First-principles data

crystal	symmetry	case	method	remark	average κ_lat (r2SCAN+U, 300 K) [W/(m·K)]	lattice thermal conductivity along the least conductive direction at 300 K (BTE, r2SCAN+U) [W/(m·K)]	ratio of κ_ph along the most conductive direction to that along the least conductive (300 K, Boltzmann equation, r²SCAN+U)
tetragonal Ge2O6W	P4_2/mnm	temperature: 300	Boltzmann equation in r2SCAN+U	without scattering by spins	15.9	15.57	1.07
rhombohedral F6MgMn	R-3	temperature: 300	Boltzmann equation in r2SCAN+U	without scattering by spins	8.50	7.55	1.38